First-principles data

[HISS] O vacancy in the vicinity of the a-SiO2/a-Al2O3 interface, 5.2 Å into the amorphous Al2O3 from interface 1, at a site bonded to 4 Al (remark: one site in one model; a metastable level in HSE06; the glass itself may hold the carrier; not converged with the cell's size; the same calculation in HSE06 missed its lab check): Et − Ev (-1/-2), a-Al2O3 = 5.58 eV